DFT results

dissociation of adsorbed Cu(acac)2 into Cu(CH$_{3}$C(O)CHC(CH$_{2}$)O)(acac)* and H* over Al-terminated θ-CuAl$_{2}$(001) at a precoverage of 5.5 C$_{2}$H$_{5}$ per nm², 1.83 nm² cell, acac: acetylacetonate / RPBE//rev-vdW-DF2 (remark: the surface itself rearranges; the layer rearranges into a higher form than its reference, and a lower one may exist; an adsorbed state may be short-lived; it may split as it lands; the reactant is unbound in this method, so this means little) / transition-state energy relative to the adsorbed reactant 1.14 eV
reaction H2* → 2 H* on Ni/Si-terminated NiSi(111) precovered with 1.9 (EtCp) per nm², in-plane cell area 1.54 nm² / RPBE//rev-vdW-DF2 / transition-state energy relative to the adsorbed reactant 0.29 eV / activation energy of the reverse reaction from the separately adsorbed products 1.42 eV